Computed values

boron trioxide-II, (010) facet, thickness t = 6.9 Å by HISS => calculated direct gap Eg,dir 9.538 eV